Computed values

zincblende indium monophosphide, Si interstitial defect (Siᵢ), net charge +2 e by PBEsol (partly with r2SCAN force constants) + T-matrix (remark: not checked against measurements; the defect's scattering is probably a little low; a charged defect's resonance can depend on the cell's size) -> lowest resonant phonon-scattering frequency (sharp or broad, from the scattering phase shifts) 2.2 THz
vacancy-compensated Mg-doped Pca2₁ HfO₂, Mg on 6.25% of cation sites and vacancies on 3.12% of O sites, (111)-oriented film, ε = -2% (biaxial), one Hf₃₀Mg₂O₆₂ special quasirandom structure, monodomain, x1 along the long cell axis, x3 along P referenced to fluorite by r2SCAN (remark: not checked against measurements) -> elastic constant C11 401 GPa, elastic constant C22 410 GPa, elastic constant C33 417 GPa, elastic constant C23 143 GPa, elastic constant C13 128 GPa, elastic constant C12 163 GPa
RhSi (Pnma), Pt on Si's site by optB86b-vdW on r2SCAN geometries (remark: not checked against measurements) -> solution energy (against bulk Pt and bulk Si) 2.90 eV
S at the coincidence interface of Cu(111) with two sheets of 2H-MoS2, Γ = 1/1.04 atoms/nm², 19:12 interface supercell, twisted by 6.6°, MoS₂ lattice strained -0.2% and -0.2% by r2SCAN+rVV10 (remark: not checked against measurements; an idealized interface, with no sites tried inside the MoS2) -> segregation energy from a substitutional site in bulk Cu (negative if bound) (most stable site) -1.03 eV
amorphous mixed oxide of indium, gallium and zinc in the atomic proportions 2:1:3, Zn atom (bonded to 4 O at 1.97 to 2.06 Å), pristine, quenched model 4 by HSE06 on r2SCAN geometries (remark: such values missed their lab check; a learned potential made the glass) -> quadrupole coupling C_Q of ⁶⁷Zn -11.0 MHz
Si3N4 on the polar faces of Al0.25Ga0.75N, Ga atom (bonded to 3 N at 2.01 to 2.03 Å; 1.8 Å from the defect's centre; 5.8 Å into the Al0.25Ga0.75N from the interface at the metal face (0001) of Al0.25Ga0.75N) at an N vacancy (charge 0; spin moment 1 μB; 5.8 Å into the Al0.25Ga0.75N from the interface at the N face (000-1) of Al0.25Ga0.75N) in a stack by r2SCAN ΔSCF on HSE06 geometries (remark: atoms' shifts narrowly missed their lab check; one small model of the interface; the mean of any spin-split line) -> core-level Ga 2p binding-energy shift (relative to the mean line inside the Al0.25Ga0.75N without the defect) -0.71 eV
amorphous form of In₂O₃, O atom (neighbours In at 2.04 Å (which has 4 O), In at 2.07 Å (5 O), In at 2.13 Å (5 O); 2.83 Å from the defect) at an O vacancy (charge +2; the missing O was bonded to 3 In; nearest metals In at 2.3 Å, In at 2.4 Å, In at 3.3 Å, In at 3.4 Å and In at 4.0 Å) by LAK with a full core hole on r2SCAN geometries (remark: such values missed their lab check; a learned potential made the glass; includes a lasting rearrangement of the glass) -> shift of the onset of the O K-edge absorption (relative to the same atom without the defect) 0.22 eV, shift of the centroid of the O K-edge absorption (relative to the same atom without the defect) -0.23 eV
2H-moly disulfide, Re–vacancy defect pair (Re_Mo–Va_Mo), 2H polytype, at the measured lattice, charge -1, atom: S with 1 S at 2.04 Å, 1 Re at 2.39 Å and 1 Mo at 2.41 Å, 1.7 Å from the defect by r2SCAN ΔSCF (remark: such values missed their lab check, which had only other elements) -> core-level S 2p binding-energy shift (relative to the perfect crystal) 1.07 eV, initial-state part of the S 2p shift (relative to the perfect crystal) 1.06 eV, final-state (screening) part of the S 2p shift (relative to the perfect crystal) 0.01 eV
amorphous In-Zn oxide (In:Zn = 1:3), O atom (bonded to 4 Zn; 3.05 Å from the defect) at an O vacancy holding one H (charge +1; as H on metal; the missing O was bonded to 1 In and 3 Zn; nearest metals In at 1.8 Å, Zn at 2.1 Å, Zn at 2.2 Å, Zn at 2.2 Å and In at 3.3 Å) by LAK on r2SCAN geometries (remark: such values missed their lab check; a learned potential made the glass) -> quadrupole coupling C_Q of ¹⁷O 1.99 MHz
MgZnO₂:Ge (Pmc2₁, No. 26) with Ge substituting for 3.12% of the Zn (6.6×10²⁰ cm⁻³), ordered alloy, charge-neutral dopants repeated periodically, cell at the pristine-host r2SCAN lattice, dopant site symmetry m (Cs), spin-orbit omitted by TASK on r2SCAN geometries (remark: not checked against measurements; another form is close in energy, and other methods may prefer it) -> band velocity relative to the undoped band's (corrected for the array's band folding, conduction band, at the level that one electron per dopant would reach) 0.95, spectral weight kept by the unfolded band (conduction band, at the level that one electron per dopant would reach) 89 %, share of the band on Ge (conduction band, at the level that one electron per dopant would reach) 1.7 %, share of the band on the replaced atom before doping (conduction band, at the level that one electron per dopant would reach) 1.1 %
gas-phase ligand exchange Cu(dmap)2 + Al(CH3)2Cl → Cu(dmap)Cl + Al(dmap)(CH3)2, dmap: 1-dimethylamino-2-propoxide by ωB97M-V//ωB97X-D3(BJ) -> Eckart tunneling factor at the highest transition state (100 °C) 1, Eckart tunneling factor at the highest transition state (200 °C) 1, Eckart tunneling factor at the highest transition state (300 °C) 1, Eckart tunneling factor at the highest transition state (400 °C) 1
bare monoclinic HfO2(001), Ta atom (bonded to 5 Cl, and to O of the surface) of intact adsorbed TaCl5, coverage 0.95 per nm² by HSE06 ΔSCF on r2SCAN+rVV10 geometries (remark: its lab check passed, but had no case like this; the surface is metastable, as it has a lower form; its calibration, in a metal, may not carry over; at best metastable, as a reacted form is lower; less sure for a transition metal in a compound) -> core-level Ta 4f7/2 binding energy (from the vacuum level of the adsorbate-free surface, calibrated to one measured line) 32.66 eV
MgO (Fm-3m), F on O's site next to Li on Mg's site, in its lowest form at each charge by DD-r2SCAN (remark: not checked against measurements) -> lowest principal value of the elastic dipole (positive if it expands the crystal) (charge 0) -0.5 eV, middle principal value of the elastic dipole (positive if it expands the crystal) (charge 0) 0.3 eV, highest principal value of the elastic dipole (positive if it expands the crystal) (charge 0) 0.3 eV
diffusion of the pair of substitutional Zn and a vacancy on Al sites along the Σ5 (210)[001] symmetric tilt grain boundary in L12 Al3Sc by r2SCAN (remark: not checked against measurements) -> migration barrier (along [001]) 0.87 eV, migration barrier (along [1-20]) 0.87 eV, migration barrier in the easiest direction minus the bulk's -0.21 eV, migration barrier in the easiest direction minus the bulk's, plus the segregation energy -1.39 eV
vacant O site in amorphous In–Ga–Zn oxide (In:Ga:Zn = 10:1:1), 177-atom supercell, sample 5 by HSE06 (relaxed in HSE06) + transition-state theory with r2SCAN prefactors (remark: a learned potential made the glass; not checked against measurements) -> log10 of the defect's diffusivity in cm²/s (charge +2, at 100 °C) -19.5, log10 of the defect's diffusivity in cm²/s (charge +2, at 200 °C) -16.0
rutile SnO2 (P42/mnm), Ta on Sn's site next to Zn on Sn's site, charge 0, spin 1/2, about Cs symmetry, nucleus: Ta with 6 O at 1.86 to 2.09 Å, part of the defect, 4.92 Å from the atom with the most spin by HSE06 -> net spin on the atom (in its Voronoi cell) 0.000 electrons